DFT results

PBE+D3 run on rhombohedral Mg₄ZnO₅ [#166], fluorine-on-oxygen substitution (site 3 of 3), substitution level 1/20 (remark: doubtful) finished: M_tot per cell = 0.116 μB, largest local spin magnetic moment μ_spin = 0.013 μB
PET-OMat-S (machine-learned potential) run on cubic GeNiSi [#216], (110) slab, 4.0 Å thin film finished: specific surface energy = 0.96 J/m^2
DFT (r2SCAN) run on trigonal Cd₆SSe₃Te₂ [#156] finished: formation energy = -0.67 eV/atom
HSE06@PBE run on rocksalt YN [#225], (001) slab, 9.8 Å thin film finished: E_vac − E_VBM = 3.92 eV
DFT-PBEsol run on cubic LiMg₂Pt [#225], neutral lithium monovacancy, supercell size: 32 atoms finished: electronic DOS in a window of about ±0.4 eV centered on the Fermi energy = 0.346 states/eV per atom
WC run on rhombohedral TiTaC₂ [#166], (112̄0) slab, 7.7 Å thin film finished: electron work function = 3.79 eV
DFT-PBE run on hexagonal Ir₃Co₃Al₂ [#187] (remark: doubtful: it includes the strain energy of another functional's geometry) finished: formation energy = -0.24 eV/atom
DFT-PBE run on Cs3Y3N2 [P-62m], C substituting for N, 1 in 6 finished: a-axis length = 7.061 Å, lattice parameter c = 7.429 Å, mean dopant–neighbour distance over the 3 closest atoms = 2.316 Å, atomic volume change ΔΩ/Ω0 = 0.806 %